First-principles data

Crystal; Space group; System; Method; Remark; Largest local magnetic moment (spin contribution) [Bohr magnetons]
hexagonal Sr3MnN3(0001) slab; P6_3/m; 10.4-Å-thick slab; HSE06 hybrid DFT; -; 1.734
NaTmS2O8; P21/m; -; DFT (PBEsol); -; 1.824
Sr2AlNbO6; Fm-3m; Ir substituting for Nb, 1 in 4; r2SCAN meta-GGA; doubtful: two programs disagree under PBEsol; 1.094
rhombohedral Sr4IrO6; R-3c; -; MGGAC; -; 0.610